{"compound": "rhombohedral antimony telluride", "system": "carbon interstitial", "method": "r²SCAN+rVV10", "d_min(C–Te), q = -2 [Å]": 2.12}
{"compound": "tellurium-I", "system": "carbon interstitial", "method": "HSE", "d_min(C–Te), q = +2 [Å]": 2.04, "d_min(C–Te), q = +1 [Å]": 2.04, "d_min(C–Te), q = 0 [Å]": 2.04, "d_min(C–Te), q = -1 [Å]": 2.04, "d_min(C–Te), q = -2 [Å]": 2.03}
{"compound": "rhombohedral Bi2Te3", "space_group": "R-3m", "system": "C on Te's site, on the 6c site with 3 Bi + 2 Te neighbours at a mean 3.36 Å", "method": "HSE", "remark": "this charge state isn't settled", "d_min(C–Te), q = +4 [Å]": 1.99, "C displacement from the ideal lattice site, charge state +4 [Å]": 4.56, "d_min(C–Te), q = +1 [Å]": 2.13, "C displacement from the ideal lattice site, charge state +1 [Å]": 1.20, "d_min(C–Bi), q = -1 [Å]": 2.32, "C displacement from the ideal lattice site, charge state -1 [Å]": 0.94}
{"compound": "alpha-tellurium dioxide", "system": "carbon-for-oxygen substitution", "method": "HSE", "remark": "this charge state isn't settled", "d_min(C–Te), q = -2 [Å]": 2.04, "C displacement from the ideal lattice site, charge state -2 [Å]": 0.40}